DFT results

Calculations on Pb2P2Se6 in P2_1/c with DFT-HSE06 yield a calculated least direct gap of 2.42 eV.
With DFT-r2SCAN, we obtain for the (110) surface of TaPt2 in Cmcm a work function of 4.1 eV.
Calculations on SrPt5 (21-31) in P6/mmm with DFT-r2SCAN yield a work function of 4.5 eV.
With r2SCAN+rVV10, we obtain for Cs6OCl4 in R-3c a density of 3.86 g/cm³, an energy above competing phases of 7 meV/atom and a cohesive energy of 3.19 eV/atom.
Calculations on Hf5TaN3 in C2/m with DFT-r2SCAN yield a density of 13.73 g/cm³, an energy above competing phases of 72 meV/atom, a cohesive energy of 7.29 eV/atom and a states at Fermi level of 0.32 per eV per atom.
With r2SCAN+U+rVV10, we obtain for orthorhombic CaVO3 (1 2 1) a surface energy of 1.3 J/m2.
With DFT-r2SCAN, we obtain for BaLa2O4 in Pnma a volume of 18 Å³/atom.
With RPBE, we obtain for the (103) surface of LaCu2Ge2 in I4/mmm an adsorption energy of whole N2 in RPBE of -0.13 eV.
With DFT-r2SCAN, we obtain for TiSb2 in I4/mcm a density of 7.44 g/cm³, an energy above competing phases of -39 meV/atom, a cohesive energy of 3.68 eV/atom and a states at Fermi level of 0.18 per eV per atom.
Calculations on Ru2B3 (10-13) in P6_3/mmc with DFT-r2SCAN yield a surface energy of 2.9 J/m2.
Calculations on PrPd2PtB in P4mm with DFT-r2SCAN yield a volume of 17 Å³/atom.
With DFT-r2SCAN, we obtain for Lu2UO6 in P2/c a shear modulus of 76 GPa and a Young's modulus of 198 GPa.
Calculations on Ba8CrZn7As8F8 in I-4m2 with r2SCANh yield a largest atomic moment of 3.58 μB and a magnetisation of 0.07 T.
With r2SCAN+U, we obtain for La16Ni7SnIr8O48 in P-1 (remark: the magnetic order is undecided) a largest atomic moment of 1.68 μB, a magnetisation of 0.05 T, a size of the spin polarisation at Fermi level of 97 % and a lead of parallel spins over the best other order of -4 meV per magnetic atom.
With r2SCAN+rVV10, we obtain for HgIBr (1 0 1) in Cmc2_1 a surface energy of 0.2 J/m2.
Calculations on HfZr2N4 in Pnma with DFT-r2SCAN yield a formation energy of -1.8 eV/atom.
With RPBE, we obtain for delta-NiIn (1 1 0) in Pm-3m an adsorption energy of H by RPBE of -0.11 eV, an adsorption energy of OH by RPBE of 0.45 eV and an adsorption energy of H less that of OH by RPBE of -0.56 eV.
Calculations on Nd3SbSe2 (0 1 0) in Immm with DFT-r2SCAN yield an adsorption energy of whole NH3 in r2SCAN of -0.88 eV.
Calculations on HfIn in P4/mmm with DFT-r2SCAN yield a formation energy of -0.3 eV/atom.
With DFT-r2SCAN, we obtain for the neutral oxygen vacancy in LaZnGeO in P4/nmm (O-rich chemical potentials) a formation energy of 4.7 eV.
Calculations on Ta2CTe2 in P3m1 with vdW-DF-cx yield a depth of a free layer's highest filled level below the vacuum's of 4.18 eV, a step in the vacuum level across a free layer of 0.10 eV, a calculated excess of a free layer's band gap over the crystal's of 0.00 eV, a net moment of a free layer of 0 μB per nm² and an exfoliation energy of 26.3 meV/Å².
With DFT-HSE06, we obtain for CsSbS2 in P21/c a calculated least direct gap of 2.72 eV and a calculated band gap with spin-orbit coupling of 2.57 eV.
Calculations on Th2Ag in I4/mcm with r2SCAN+rVV10 yield a net magnetic moment of 0.0 μB/atom.
Calculations on TaCuGa2 in P4/mmm with DFT-r2SCAN yield a net magnetic moment of 0.0 μB/atom.
With r2SCAN+rVV10, we obtain for Ca2Au2Bi (1 5 1) in Cmmm a work function of 3.3 eV.
With r2SCAN+rVV10, we obtain for CsNa6Au2 in R-3m a shear modulus of 4 GPa and a Young's modulus of 11 GPa.
With the study of adsorption in HSE06 (starting from r2SCAN's structures), we obtain for CdZn2Te3 (0 1 0) in Cc an adsorption energy of CO by HSE06 of -0.16 eV.
Calculations on Ag2CdSiS4 in Pmn21 with the study of doping limits (r2SCAN, against HSE06's band edges) yield a n-type doping limit below the conduction-band bottom of 0.87 eV and a p-type doping limit above the valence-band top of 0.15 eV.
With r2SCAN+rVV10, we obtain for eta-Hf4Zn2N a shear modulus of 67 GPa and a Young's modulus of 175 GPa.
Calculations on In2V2O7 in C2/m with r2SCAN+rVV10 yield a shear modulus of 49 GPa and a Young's modulus of 132 GPa.
With DFT-PBEsol, we obtain for the (0001) surface of Ti3C2As in P63/mmc a work function of 5.0 eV.
Calculations on Ti2VO4 in Imma with r2SCAN+U yield a formation energy of -2.8 eV/atom.